First-principles data

Calculations on trigonal Sn2PtS6 in P-3m1, no. 164 with PBE+D3(BJ) yield a mean electron mass of 0.42 m_e.
Calculations on monoclinic Ge4WPbO8 in P2/m, no. 10 with DFT-PBEsol yield a mean distance from the Pb site to its 6 nearest neighbours of 2.521 Å.
With GFN1-xTB (tight binding), we obtain for rhombohedral Ga3Al2As4Sb in R3m, no. 160 a lowest optical phonon at the zone centre (negative if imaginary) of 16.98 cm⁻¹.
With DFT-PBEsol, we obtain for trigonal CdZnSSe in P3m1, no. 156 (-2% (0001) biaxial strain) a volume of 22.9 Å³/atom.
Calculations on SrHfO3 in R3m (at 20 GPa) with rSCAN yield a calculated band gap of 4.53 eV. Measurements on SrHfO3 (cubic perovskite, Pm-3m) at ambient pressure find a band gap of 6.1 eV.
Calculations on Cs2AuAlI6 in P4/mmm with DFT-PBE yield an energy of formation of -0.95 eV/atom.
Calculations on tetragonal Ta4N5 in I4/m, no. 87 (+1% (110) biaxial strain) with DFT-PBEsol yield a density of states within about 0.2 eV of the Fermi level of 0.174 states/eV per atom, an energy relative to the unstrained cell of 4.491 meV/atom and a mean in-plane stress, positive in tension of 6.612 GPa.
With PW91, we obtain for tetragonal LuYSc2O6 in P4/mmm, no. 123 a mean electron mass of 0.54 m_e.
Calculations on tetragonal RbKCd2F6 in P4/mmm, no. 123 with DFT-PBEsol yield a volume of 17.0 Å³/atom.
With DFT-PBE, we obtain for trigonal Cd2SnSe2Te in P3m1, no. 156 a lattice constant a of 4.227 Å, a lattice constant c of 10.30 Å, a density of 6.553 g/cm³, a mean distance to the nearest neighbour of 2.938 Å, a shortest distance from Sn to its first shell of neighbours of 3.023 Å and a longest distance from Sn to its first shell of neighbours of 3.119 Å.
With DFT-PBEsol, we obtain for δ-ZrH2 in Fm-3m, no. 225 a lowest optical phonon at the zone centre (negative if imaginary) of 1082 cm⁻¹.
Calculations on cubic La3AlB in Pm-3m, no. 221 with MS2 yield a volume of 29.3 Å³/atom.
Calculations on tetragonal FeMn3Zn4 in P4/mmm, no. 123 with PET-OMat-S (machine-learned potential) yield an elastic constant C44 of 95.52 GPa.
With DFT-PBEsol, we obtain for D03-ordered Fe3Al (pressure: 5 GPa) a lowest optical phonon at the zone centre (negative if imaginary) of 226.9 cm⁻¹.
Calculations on monoclinic SnSi3C4 in Cm, no. 8 with PET-MAD-S 1.6 (machine-learned potential) yield a bulk modulus of 199 GPa.
Calculations on cubic LaGdB12 in Fm-3m, no. 225 with DFT-PBEsol yield a lattice constant a of 8.221 Å, a density of 5.091 g/cm³, a mean distance to the nearest neighbour of 1.836 Å, a shortest distance from B to its first shell of neighbours of 1.638 Å and a longest distance from B to its first shell of neighbours of 1.748 Å.